Computed values

clean C54-TiSi2(001), surface Ti atom (bonded to 7 Si, and to N of the adsorbate; 0.2 Å above the adsorbate-free surface's top heavy atom; one of 2 alike) beside intact adsorbed Ta(NtBu)(NEt2)3, adsorbate coverage of 0.64 per nm²; r2SCAN ΔSCF on r2SCAN+rVV10 geometries (remark: its lab check passed, but had no case like this; the thin slab distorts; the surface is metastable, as it has a lower form; partly dissociated, with a bond stretched by over 18%; at best metastable, as a reacted form is lower; a bond of the surface opens); core-level Ti 2p3/2 binding-energy shift (relative to the substrate's own line): 0.75 eV; initial-state part of the Ti 2p3/2 shift (relative to the substrate's own line): 0.96 eV; final-state (screening) part of the Ti 2p3/2 shift (relative to the substrate's own line): -0.21 eV
hydroxylated anatase TiO2(001) surface (4.7 terminal OH/nm²), surface Ti atom (bonded to 5 O, and to O of the adsorbate; 1.6 Å below the adsorbate-free surface's top heavy atom) beside intact adsorbed H2O2, adsorbate coverage of 0.78 per nm²; HSE06 ΔSCF on r2SCAN+rVV10 geometries (remark: the real surface's full reconstruction is left out; less sure for a transition metal in a compound); core-level Ti 2p3/2 binding-energy shift (relative to the substrate's own line): -0.06 eV
bare Ag(111), Ti atom (in Cl3Ti; bonded to 3 Cl, and to 3 Ag of the surface) of the adsorbed product of the step TiCl4 → TiCl3* + Cl*, coverage 0.87 per nm²; PBEsol ΔSCF on r2SCAN+rVV10 geometries (remark: not checked against measurements; the product may have lower forms; less sure for a transition metal in a compound); core-level Ti 2p3/2 binding-energy shift (relative to Ti bonded to 4 Cl in gaseous TiCl4, after adding the adsorbate-free surface's work function): -4.73 eV
pristine TiN (100) facet, surface Ti atom (bonded to 5 N, and to Si of the adsorbate; 0.1 Å below the adsorbate-free surface's top heavy atom) beside reacted SiBr4 (split into Br3Si (on Ti) and Br (on Ti)), adsorbate coverage of 0.86 per nm²; r2SCAN ΔSCF on r2SCAN+rVV10 geometries (remark: its lab check passed, but had no case like this; other products may be lower); core-level Ti 2p3/2 binding-energy shift (relative to the substrate's own line): 0.06 eV; initial-state part of the Ti 2p3/2 shift (relative to the substrate's own line): 0.06 eV; final-state (screening) part of the Ti 2p3/2 shift (relative to the substrate's own line): 0.00 eV
clean m-ZrO2(-111), Ti atom (in C9H21O3Ti; bonded to 3 O, and to 2 O of the surface) of reacted Ti(OiPr)4 (split into C9H21O3Ti (on O and Zr) and C3H7O (on Zr)), adsorbate coverage of 0.56 per nm²; r2SCAN ΔSCF on r2SCAN+rVV10 geometries (remark: not checked against measurements; other products may be lower; less sure, as electrons probably drifted into a level that the hole pulls down; less sure for a transition metal in a compound); core-level Ti 2p3/2 binding-energy shift (relative to Ti bonded to 4 O in gaseous Ti(OiPr)4): 0.34 eV; final-state (screening) part of the Ti 2p3/2 shift (relative to Ti bonded to 4 O in gaseous Ti(OiPr)4): -1.28 eV
(010)-oriented β-Ga2O3 with a hydroxylated surface (terminal OH: 5.8 × 10¹⁴ cm⁻², bridging OH: 5.8 × 10¹⁴ cm⁻²), Ti atom (in C6H18N3Ti; bonded to 3 N, and to 3 O of the surface) of the adsorbed product of the step O-H* + Ti(NMe2)4 → O-Ti(NMe2)3* + HNMe2, adsorbate coverage of 0.73 per nm²; r2SCAN ΔSCF on r2SCAN+rVV10 geometries (remark: not checked against measurements; the product may have lower forms; less sure for a transition metal in a compound); core-level Ti 2p3/2 binding-energy shift (relative to Ti bonded to 4 N in gaseous Ti(NMe2)4): 1.05 eV; initial-state part of the Ti 2p3/2 shift (relative to Ti bonded to 4 N in gaseous Ti(NMe2)4): 1.97 eV; final-state (screening) part of the Ti 2p3/2 shift (relative to Ti bonded to 4 N in gaseous Ti(NMe2)4): -0.92 eV